Computed values

compound; symmetry; case; expt.; theory; calculated electronic band gap [eV]
gamma-TeO2; P212121; (010) surface, 5.1 Å film; bulk TeO2 (P41212): optical gap = 3.5 eV; PBEsol; 3.0